Calculations on COS adsorbed on bare Ge(100), with buckled dimers (p(2×2)) (coverage 0.78 per nm², intact) with r2SCAN+rVV10 yield a net Bader charge of the adsorbate of -0.73 e and a ΔE_vac on adsorption of 0.54 eV.
Calculations on O adsorbed on the Ru(0001) surface with 1.3 preadsorbed EtCp ligands per nm² (slab cell with a surface area of 1.59 nm²) with rev-vdW-DF2 yield a net Bader charge of the adsorbate of -0.88 e, an adsorption-induced work function change of -0.01 eV and a harmonic ν_max of the adsorbate of 468 cm^-1.
With r2SCAN+rVV10, we obtain for ReF₆ on the (101) face of low-cristobalite SiO₂ bearing 4.9 single silanol groups per nm² (intact molecule, surface coverage 0.61 nm^-2) a net Bader charge of the adsorbate of -0.03 e, a ΔE_vac on adsorption of -0.05 eV and an absolute Hirshfeld spin moment of the adsorbate of 0.98 μ_B.
With rev-vdW-DF2, we obtain for MoO₂(CH₃)I adsorbed on the Mo (110) facet a net Bader charge of the adsorbate of -2.24 e, a ΔΦ_ads at an area of 1.12 nm² per adsorbate of -0.62 eV and a harmonic ν_max of the adsorbate of 2969 cm^-1.
With r2SCAN+rVV10, we obtain for AlCl₃ on chlorinated rutile TiO₂(110) (2.6 terminal Cl and 2.6 bridging Cl per nm²) (intact molecule, surface coverage 0.87 nm^-2) a net Bader charge of the adsorbate of 0.14 e and a ΔE_vac on adsorption of 0.70 eV.
Calculations on AlEt3 adsorbed on Si(100)-(2×1), with one Cl on each dimer atom (intact molecule, surface coverage 0.85 nm^-2) with r2SCAN+rVV10 (remark: at best metastable, as a reacted form is lower in r2SCAN+rVV10) yield a net Bader charge of the adsorbate of 0.01 e and a ΔE_vac on adsorption of 0.17 eV.
Calculations on the TiNF adsorbate on the N/Ti-terminated TiN(100) facet with rev-vdW-DF2 yield a net Bader charge of the adsorbate of -0.63 e, a ΔΦ_ads at an area of 1.07 nm² per adsorbate of 0.71 eV and a harmonic ν_max of the adsorbate of 731 cm^-1.
With r2SCAN+rVV10, we obtain for HCl adsorbed on a fluorinated α-Al₂O₃(0001) surface bearing 5.1 terminal F/nm² and 5.1 bridging F/nm² (intact molecule, surface coverage 0.73 nm^-2) a net Bader charge of the adsorbate of 0.00 e and a ΔE_vac on adsorption of -0.52 eV.
With rev-vdW-DF2, we obtain for CF₃CO adsorbed on I-precovered Rh(111) with 4.0 I atoms per nm² (slab cell with a surface area of 1.01 nm²) a net Bader charge of the adsorbate of -0.45 e, an adsorption-induced work function change of 0.35 eV and a harmonic ν_max of the adsorbate of 1412 cm^-1.
Calculations on adsorbed Pt(PF₃)₃ on the Si-terminated (011) facet of PtSi (axes chosen so that b < a < c) with rev-vdW-DF2 yield a net Bader charge of the adsorbate of -0.29 e, a ΔΦ_ads at an area of 1.58 nm² per adsorbate of -0.01 eV and a harmonic ν_max of the adsorbate of 851 cm^-1.
Calculations on H₂S on the hydroxylated (001) facet of monoclinic-phase ZrO₂ bearing 7.5 bridging OH nm⁻² (intact molecule, surface coverage 0.93 nm^-2) with r2SCAN+rVV10 yield a net Bader charge of the adsorbate of 0.06 e and a ΔE_vac on adsorption of -0.37 eV.
With rev-vdW-DF2, we obtain for CO adsorbed on Co/Si-terminated CoSi(100) precovered with 3.8 CO per nm² (slab cell with a surface area of 1.56 nm²) a net Bader charge of the adsorbate of -0.21 e, an adsorption-induced work function change of 0.09 eV and a harmonic ν_max of the adsorbate of 1993 cm^-1.
With r2SCAN+rVV10, we obtain for thiophene adsorbed on bare cubic TaN(100), distorted (intact molecule, surface coverage 0.65 nm^-2) (remark: the thin slab distorts; the surface is metastable, as it has a lower form) a net Bader charge of the adsorbate of -1.00 e and a work function change upon adsorption of -0.02 eV.
Calculations on adsorbed OsO₄ on bare Cu(111) (intact molecule, surface coverage 1.14 nm^-2) with r2SCAN+rVV10 yield a net Bader charge of the adsorbate of -1.59 e and a work function change upon adsorption of 0.43 eV.